Computed values

When a loss peak (mostly the O-H stretch of hydrogen-bonded OH bonded to Si) in the infrared difference spectrum (after less before, reacting groups only, field normal to the surface, 20 cm-1 line width) of the step O-H* + SiMe3(NEt2) → O-SiMe2(NEt2)* + CH4 on amorphous SiO₂ with 4.1 OH/nm² (cell covering 1.5 square nanometres) is calculated with r2SCAN+rVV10 (remark: such values missed their lab check in r2SCAN+rVV10; one small patch, and a learned potential made the glass; the product may have lower forms), the harmonic normal-mode frequency is 3604 1/cm.
When surface-bound Al(N(CH₃)₂)Cl₂ on RuAl (110), Al/Ru-terminated is calculated with detailed balance with unit sticking on optB88-vdW//rev-vdW-DF2 (remark: the same calculation in rev-vdW-DF2 missed its lab check on binding energies), the desorption rate constant at 200 °C, log10(k/s⁻¹) is -9.5, the desorption rate constant at 300 °C, log10(k/s⁻¹) is -4.7 and the desorption rate constant at 400 °C, log10(k/s⁻¹) is -1.3.
We ran rev-vdW-DF2 on an ordered monolayer of the carboxylic acid C13H10O2 (R-COOH → RCOO* + ½ H2, R = biphenyl-4-yl) on bare Au(111) substrate (molecules packed at 4.58 per nm², 2 to a cell) (remark: this kind of calculation missed its lab check; such tilts were far too large; without the herringbone reconstruction) and found that its mean θ_tilt (tail axis to surface normal) is 10.5 deg.
When an In atom (bonded to 5 O; 2.95 Å from the defect) at an O vacancy holding one H (charge -1; as H on metal; the missing O was bonded to 1 In, 1 Ga and 2 Zn; nearest metals Ga at 1.7 Å, Zn at 1.9 Å, Zn at 1.9 Å, In at 2.6 Å and Ga at 3.2 Å) in amorphous In-Ga-Zn-O (In:Ga:Zn = 4:2:3) is calculated with LAK on r2SCAN geometries (remark: such values missed their lab check, which had only other elements; a learned potential made the glass; metals trap two of the electrons, and in HSE06 such forms are almost never as stable as charge +1), the ¹¹⁵In quadrupolar coupling constant C_Q is 203 MHz.
When a carbon-on-nitrogen substitution complexed with a missing aluminum atom in w-aluminum nitride (N↑ − N↓ equivalent to 1 μB at q = -1 and 0 μB at q = -2) is calculated with r2SCAN meta-GGA (remark: one charge is never the lowest (negative U); such barriers missed their lab check, and real ones can be far lower), the Marcus-theory energy barrier to hole capture, initial charge -2 is 0.98 eV.
We ran harmonic transition-state theory on optB88-vdW//rev-vdW-DF2 on the elementary step CH₃CHOH* + * → CH₃CHO* + H* on Pt(111) (remark: the same calculation in rev-vdW-DF2 missed its lab check on barriers) and found that its log10 k_fwd (s⁻¹) at 200 °C is 8.5, its log10 k_fwd (s⁻¹) at 300 °C is 9.5, its log10 k_fwd (s⁻¹) at 400 °C is 10.2 and its log10 of the reverse reaction rate per site in s⁻¹ at unit coverages and 300 °C is 12.8.
We ran r2SCAN meta-GGA on an O atom (bonded to 2 In and 2 Zn; 3.24 Å from the defect) at an O vacancy holding two H (charge 0; as two H on metals; the missing O was bonded to 2 In and 2 Zn; nearest metals Zn at 1.9 Å, In at 2.4 Å, Zn at 2.6 Å, In at 2.8 Å and Zn at 3.0 Å) in a-In-Zn-O (cation ratio In:Zn = 1:2) (remark: such values missed their lab check; a learned potential made the glass) and found that its nuclear quadrupole coupling constant C_Q of ¹⁷O is 1.93 MHz and its EFG asymmetry parameter η is 0.30.
When a C atom (bonded to 1 H at 1.08 Å and 3 C at 1.62 to 1.66 Å; 1.2 Å from the defect's centre; 0.9 Å into the 4H-SiC from the interface at the Si face (0001) of 4H-SiC) at a regular C-C bond with added 2 F (charge -2; 0.2 Å into the amorphous SiO2 from the interface at the Si face (0001) of 4H-SiC) in a stack of SiO₂ on 4H-SiC(0001) and (000-1) (model 4) is calculated with HSE06 ΔSCF (remark: atoms' shifts narrowly missed their lab check; one small model of the interface; the passivant doesn't stay bonded at the defect), the ΔE_B(C 1s) relative to the mean E_B inside the 4H-SiC without the defect is 1.40 eV.
When chlorine trapped by the aluminum vacancy in Ni₂Al₃ in P3̄m1, trigonal (lowest of the inequivalent Al sites, Cl with 3 Al and 1 Ni neighbours, host Ni atoms displaced from their lattice sites) is calculated with r2SCAN meta-GGA, the smallest ħω of the three localized Cl modes in a rigid host lattice is 19 meV, the intermediate ħω of the three localized Cl modes in a rigid host lattice is 21 meV and the highest Cl vibrational frequency ħω in the rigid-lattice approximation is 34 meV.
When a surface W atom (bonded to 10 W, and to F of the adsorbate; level with the adsorbate-free surface's top heavy atom; one of 3 alike) beside intact adsorbed hexafluorobutadiene on adsorbate-free W(110) (adsorbed at a surface density of 0.88 × 10¹⁴ per cm²) is calculated with r2SCAN on r2SCAN+rVV10 geometries (remark: at best metastable, as a reacted form is lower), the ground-state Bader charge of W is 0.23 e and the q_Bader(W) with the core hole (hole charge included) is -0.33 e.
When the gas-phase dissociation InMe(NEt2) → InMe + NEt2 is calculated with CCSD(T)//ωB97X-D3(BJ) (remark: not checked against measurements), the dissociation energy at 0 K is 1.09 eV.
We ran PBEsol on r2SCAN geometries on vacancy-mediated migration of calcium in vanadium aluminum carbide (V₂AlC) in P6₃/mmc, hexagonal (replacing aluminum, with an aluminum-site vacancy as its partner) (remark: not checked against measurements; an upper bound; activation energies built on it missed their lab check) and found that its migration barrier within the (001) plane is 0.72 eV and its highest saddle-point energy for solute jumps, relative to the most stable solute–vacancy pair is 0.10 eV.
When Se-substituted GaSb (F-43m, 3.12% Se occupancy on the Sb site, 5.5×10²⁰ cm⁻³) (periodically repeated neutral impurity, at the pure host's r2SCAN+rVV10 lattice constants, SOC not included) is calculated with r2SCAN meta-GGA (remark: not checked against measurements), the dopant-induced shift of the lowest CBM sublevel is -0.321 eV, the spectral weight of the lowest CBM-derived level is 53 %, the ΔE_C on doping, 2nd-lowest sublevel of the split edge is 0.082 eV and the unfolded spectral weight of the second-lowest component of the split conduction band minimum is 42 %.
We ran r2SCAN+rVV10 on the etch step (*N)(*O)2Si(NH2) + HF(g) + NH3(g) → (*O)2SiF(NH2) + *NH + NH3(g) (HF breaking the Si-N back bond, with NH3 as the proton's relay) on NH₂/OH/NH-terminated a-Si₂N₂O (1.7, 3.4 and 3.4 groups/nm², respectively) (Si site with initial bond lengths Si-O 1.63, 1.64 Å and Si-N 1.71, 1.72 Å, breaking the 1.72 Å bond, 1.18 nm² cell) (remark: its edge-sharing tetrahedra may be unusually reactive; one patch of a glass that a learned potential made; one site of one small amorphous model; the surface is metastable, as it has a lower form) and found that its vacuum-referenced energy of the slab's highest occupied state after reaction and desorption of any volatile product is -5.48 eV, its lowest unoccupied energy level of the slab relative to vacuum after the reaction step and removal of any gaseous product is -1.08 eV and its outward surface dipole change per cell from before to after the step, with any gas-phase product removed is 0.07 e Å.
When MeOH adsorbed on GaAs(100)-(2×2), ending in As dimers with one H each (coverage 0.78 per nm², intact) is calculated with r2SCAN+rVV10, the shortest nonbonded distance from H of the adsorbed species to As of the substrate surface is 2.56 Å, the largest-magnitude change in O-H bond length on adsorption (signed) is 0.008 Å, the largest-magnitude change in C-O bond length on adsorption (signed) is 0.006 Å and the largest-magnitude change in C-H bond length on adsorption (signed) is -0.006 Å.
When a single H adatom supported on a MoTe₂ monolayer sheet is calculated with transition-state theory on PBEsol with r2SCAN+rVV10's prefactor (remark: the same calculation in r2SCAN+rVV10 missed its lab check on barriers; the program warned about an electronic state), the adatom hop rate per path along the easy diffusion direction at 25 °C is 5e-07 s⁻¹, the adatom hop rate per path along the easy diffusion direction at 100 °C is 0.0041 s⁻¹, the adatom hop rate per path along the easy diffusion direction at 250 °C is 120 s⁻¹ and the adatom hop rate per path along the easy diffusion direction at 400 °C is 35000 s⁻¹.